Simulation summary

compound, symmetry, theory, remark, result
AgCuAl2S4, I-42m, r2SCAN, no self-trapped carrier was found, energy gain upon hole self-trapping 0.00 eV
barium orthoarsenate, "R-3m, No. 166", r2SCAN, -, energy gain upon hole self-trapping 0.99 eV; hole polaron level above the VBM 2.82 eV
F5 Mg1 Sb1, "C2/c, No. 15", r²SCAN+rVV10, -, energy gain upon hole self-trapping 1.558 eV; hole polaron level above the VBM 3.57 eV
Ga1 O4 Sc1 Zn1, "P21/m, No. 11", r2SCAN, -, energy gain upon hole self-trapping 0.387 eV; hole polaron level above the VBM 1.11 eV
3R-silver indium oxide, -, r2SCAN, no self-trapped carrier was found, energy gain upon hole self-trapping 0.00 eV
S3 Se1 Zn4, "R3m, No. 160", r2SCAN, no self-trapped carrier was found, energy gain upon hole self-trapping 0.00 eV
Al2 S1 Se2, "Cc, No. 9", r2SCAN, -, energy gain upon hole self-trapping 0.13 eV; hole polaron level above the VBM 0.68 eV
Cs1 N2 Nb1, "Fd-3m, No. 227", r2SCAN, no self-trapped carrier was found, energy gain upon hole self-trapping 0.00 eV
O4 Sn1 Zr1, "P2/c, No. 13", r2SCAN, -, energy gain upon hole self-trapping 0.731 eV; hole polaron level above the VBM 1.92 eV
Mg2Te3O8, C2/c, r2SCAN, -, energy gain upon hole self-trapping 0.73 eV; hole polaron level above the VBM 1.98 eV
Bi1 S6 Y3, "P21/m, No. 11", r²SCAN+rVV10, no self-trapped carrier was found, energy gain upon hole self-trapping 0.00 eV
Ba1 O8 P2 Sr2, "R3m, No. 160", r2SCAN, -, energy gain upon hole self-trapping 1.063 eV; hole polaron level above the VBM 3.00 eV